Computed values

## AlGa3P2As2 (Pmm2, no. 25), Cd substitutional on Ga (site 1 of 3), dopant: Cd, 8.33%
GGA-PBE results
computed largest Eg near the Fermi energy: 0.816 eV
computed energy gap between occupied and unoccupied states: 0.000 eV